At the PBE-D3 level, HF/TFA (240 °C, 1500 Pa) (remark: the pressure is the additive's, beside 1,000 Pa of HF) shows a transition state energy ETS with the helper molecule on nitride of -0.64 eV, a helper-mediated fraction of the overall rate on nitride of 0.76, an energy of the additive-mediated transition state on the oxide surface of 0.03 eV, a decimal logarithm of the rate of nitride etching in nm per minute of 0.02 and a decimal logarithm of the selectivity in favour of nitride of 3.66.